First-principles data

Calculations on GaInAs2 in #156 with SevenNet-l3i5 (machine-learned potential) yield a c44 of 22.64 GPa, a Poisson's ratio from the Hill-averaged bulk and shear moduli of 0.289, an empirical Vickers hardness estimate of 3.710 GPa, a polycrystalline P-wave velocity of 3.994 km/s, a speed of sound (shear waves, polycrystal) of 2.178 km/s and an elastic-constant Debye temperature TD of 241.7 K.
Calculations on GaNi2LaSi in #107 with PET-OMat-S (machine-learned potential) yield a c44 of 24.35 GPa.
Calculations on Pb2Sn3Si in #156 with MACE-MPA-0 (machine-learned potential) yield a c44 of 8.91 GPa, a Poisson's ratio from the Hill-averaged bulk and shear moduli of 0.366, a polycrystalline P-wave velocity of 2.818 km/s, a speed of sound (shear waves, polycrystal) of 1.296 km/s and an elastic-constant Debye temperature TD of 132.9 K.
With revPBE+D3, we obtain for In2GaSb3 in I-4m2 a c44 of 29.72 GPa, a Poisson's ratio from the Hill-averaged bulk and shear moduli of 0.285, an empirical Vickers hardness estimate of 3.444 GPa, a polycrystalline P-wave velocity of 3.737 km/s, a speed of sound (shear waves, polycrystal) of 2.049 km/s and an elastic-constant Debye temperature TD of 210.2 K.
With PET-MAD-S 1.6 (machine-learned potential), we obtain for wurtzite AlP in #186 a c44 of 39.79 GPa.
With r2SCAN, we obtain for HfNiGe in F-43m a c44 of 96.28 GPa.
Calculations on Cu2InAlSe4 in P-3m1 with SevenNet-l3i5 (machine-learned potential) yield a c44 of 4.84 GPa and a Poisson's ratio from the Hill-averaged bulk and shear moduli of 0.383.
With SevenNet-l3i5 (machine-learned potential), we obtain for NiIr2Fe in #123 (remark: not the ground state) a c44 of 137.3 GPa, a Poisson's ratio from the Hill-averaged bulk and shear moduli of 0.334, a polycrystalline P-wave velocity of 4.883 km/s, a speed of sound (shear waves, polycrystal) of 2.435 km/s and an elastic-constant Debye temperature TD of 348.7 K.